First-principles data

(11-20)-oriented rhombohedral ordered ZnS0.4Se0.2Te0.4 surface (#160), 8.1 Å film | HSE06 | calculated band gap 2.82 eV
NaCl-type SnSe | LDA (VWN) | calculated gap between filled and empty levels 0.017 eV